DFT results

Q: What does MS0 give for YPdGeSi (Cmcm) (+1.5% (010) biaxial strain, out-of-plane dimension fixed)?
A: The density of states within about 0.2 eV of the Fermi level is 0.293 states/eV per atom.

Task: estimate the HSE result for Li8Pb (I4/mmm) (on the lattice of Li8Ge).
Answer: density of states within about 0.2 eV of the Fermi level 0.288 states/eV per atom

Q: What does SG4 give for PdPt₂Sb₂ (R3̄m) (uniaxially strained by -2% along [112̄0])?
A: The density of states within about 0.2 eV of the Fermi level is 0.361 states/eV per atom, the energy relative to the unstrained cell is 1.358 meV/atom and the uniaxial stress, positive in tension is -1.107 GPa.

Q: What does r2SCAN+rVV10 give for Y₃PdNiCuSi₃ (P6̄) (biaxial ε∥ = -2.4%, (0001) plane)?
A: The density of states within about 0.2 eV of the Fermi level is 0.343 states/eV per atom, the energy relative to the unstrained cell is 10.31 meV/atom and the mean in-plane stress, positive in tension is -4.129 GPa.

Task: estimate the AM05 result for Sc5AsSe4 (Immm).
Answer: density of states within about 0.2 eV of the Fermi level 0.551 states/eV per atom

Q: What does vdW-DF3-opt1 give for WPt₄Cu₃ (I4/mmm)?
A: The density of states within about 0.2 eV of the Fermi level is 0.541 states/eV per atom.

Task: estimate the GAM result for ordered TiVSi₀.₅Ge₀.₅ (I4mm) (at the lattice parameters of Hf₂V₂SiGe).
Answer: density of states within about 0.2 eV of the Fermi level 0.619 states/eV per atom

Q: What does GGA-PBEsol give for RuGaO₃ (R3̄)?
A: The density of states within about 0.2 eV of the Fermi level is 0.436 states/eV per atom, the spin polarisation near the Fermi level is -94.33 % and the largest spin moment on one atom is 0.876 μB.

Q: What does MS2 give for Mg₂HfPb (P4/mmm)?
A: The density of states within about 0.2 eV of the Fermi level is 0.446 states/eV per atom and the mean Fermi velocity is 6.080 10⁵ m/s.

Task: estimate the OFR2 result for Nb3Au2 (I4/mmm).
Answer: density of states within about 0.2 eV of the Fermi level 0.679 states/eV per atom

Q: What does r²SCAN give for TbAuCu₄ (F4̄3m)?
A: The density of states within about 0.2 eV of the Fermi level is 1.373 states/eV per atom and the spin polarisation near the Fermi level is -67.68 %.

Task: estimate the GGA-PBEsol result for Hf₂Co (I4/mcm).
Answer: density of states within about 0.2 eV of the Fermi level 1.053 states/eV per atom, shear modulus (Hill average) 33.62 GPa, Young's modulus (Hill average) 93.53 GPa, elastic constant C11 197.8 GPa, elastic constant C12 174.4 GPa and elastic constant C13 83.56 GPa

Q: What does r²SCAN give for NbMo6 (R-3m) (+2.4% biaxial strain in the (0001) plane)?
A: The density of states within about 0.2 eV of the Fermi level is 0.514 states/eV per atom, the energy relative to the unstrained cell is 20.95 meV/atom and the mean in-plane stress, positive in tension is 8.906 GPa.

Task: estimate the LAK result for Nb3B2 (P4/mbm).
Answer: density of states within about 0.2 eV of the Fermi level 0.246 states/eV per atom

Task: estimate the LDA+SOC result for La₂Ni₄CuSi₃ (P4̄m2).
Answer: density of states within about 0.2 eV of the Fermi level 0.720 states/eV per atom

Q: What does optB88-vdW give for Zn6Sn (R-3m)?
A: The density of states within about 0.2 eV of the Fermi level is 0.308 states/eV per atom.

Q: What does HSE give for Mn₄AuC₂As (P6̄m2) (remark: doubtful)?
A: The density of states within about 0.2 eV of the Fermi level is 0.308 states/eV per atom.

Q: What does r²SCAN give for YHf₄Mn₅ (P4/mmm)?
A: The density of states within about 0.2 eV of the Fermi level is 0.768 states/eV per atom, the spin polarisation near the Fermi level is -51.38 % and the largest spin moment on one atom is 3.619 μB.

Task: estimate the HSE result for β-MoB₂.
Answer: density of states within about 0.2 eV of the Fermi level 0.244 states/eV per atom

Task: estimate the r²SCAN result for TiNb3CN3 (P3m1) (+1.6% biaxial strain in the (0001) plane, other dimensions held).
Answer: density of states within about 0.2 eV of the Fermi level 0.441 states/eV per atom, energy relative to the unstrained cell 9.414 meV/atom and mean in-plane stress, positive in tension 8.742 GPa

Task: estimate the HSE result for YCuAlGa (Cmc21).
Answer: density of states within about 0.2 eV of the Fermi level 0.345 states/eV per atom, shear modulus (Hill average) 57.41 GPa, Young's modulus (Hill average) 140.9 GPa, Poisson's ratio (Hill average) 0.227, longitudinal speed of sound in a polycrystal 5.317 km/s and transverse speed of sound in a polycrystal 3.159 km/s

Task: estimate the GGA-PBEsol result for Nb₂Mo₃Ru₃ (Cmmm).
Answer: density of states within about 0.2 eV of the Fermi level 0.892 states/eV per atom

Q: What does rev-vdW-DF2 give for SrMg₂Hg₂ (I4/mmm)?
A: The density of states within about 0.2 eV of the Fermi level is 0.539 states/eV per atom.

Q: What does HSE give for In₃Sb₂As (I4/mmm) (+1.6% [110] uniaxial strain, lateral dimensions fixed)?
A: The density of states within about 0.2 eV of the Fermi level is 0.492 states/eV per atom.